Computed values

cubic Zn7MgSe8 (space group F-43m), substitutional Ir on the Zn site, chemically ordered alloy, 4b site, 4 Se neighbors, mean bond length 2.47 Å
functional: hybrid DFT (HSE06)
d_NN(Ir–Se) at q = +2: 2.38 Å
Ir displacement from the ideal lattice site, charge state +2: 0.05 Å
d_NN(Ir–Se) at q = +1: 2.40 Å
Ir displacement from the ideal lattice site, charge state +1: 0.05 Å
d_NN(Ir–Se) at q = 0: 2.49 Å
Ir displacement from the ideal lattice site, charge state 0: 0.01 Å